{"formula": "thermal ALD of Mo on Mo(111) from MoCl4, then NH3", "case": "doses: 10 Pa for 2 s then 100 Pa for 10 s, with 5 s purges", "xc": "a mean-field microkinetic model on optB88-vdW//rev-vdW-DF2 (worse than guessing on published processes)", "remark": "this model missed its lab check; saturation is unsure, as dense layers rebuild the surface; no growth of Mo, with solid MoCl2 favoured; that may be false, as this functional puts deposition too far uphill", "net Mo deposition per ALD cycle at 100 °C [atoms/nm²]": 0.00}